First-principles data

Within DFT (PBEsol), the (101̄0) face of Nb₂AlC MAX phase (5.4 Å thick) is found to have a surface energy per unit area of 2.88 J/m².
Within PET-OMAD-S (machine-learned potential), the (112̄0) face of ordered In₀.₂₅Ga₀.₂₅Al₀.₅P in R3m, No. 160 (7.9 Å thick) is found to have a surface energy per unit area of 0.85 J/m².
The (001) face of ordered PdGe₀.₅Si₀.₅ in P2₁/m, No. 11 (18.9 Å thick) was studied in MACE-MPA-0 (machine-learned potential), where its surface energy per unit area equals 1.05 J/m².
Within DFT (PBE), the (112̄0) face of ordered W₀.₅Mo₀.₅N in P3m1, No. 156 (5.8 Å thick) (remark: doubtful: it includes the strain energy of another functional's geometry) is found to have a surface energy per unit area of 1.36 J/m².
Within r2SCAN+rVV10, the (101̄0) face of Ge₃C in P6₃mc, No. 186 (12.5 Å thick) (remark: doubtful: it includes the strain energy of another functional's geometry) is found to have a surface energy per unit area of 0.62 J/m².
Within r2SCAN meta-GGA, the (112̄0) face of Li₂TaSbO₆ in R3̄, No. 148 (10.4 Å thick) is found to have a surface energy per unit area of 1.51 J/m².
Within PET-MAD-S 1.6 (machine-learned potential), the (110) face of D03 Cu₃Al (4.1 Å thick) is found to have a surface energy per unit area of 1.61 J/m².
Within PET-OMAD-S (machine-learned potential), the (110) face of TiIn in P4/mmm, No. 123 (10.5 Å thick) is found to have a surface energy per unit area of 1.33 J/m².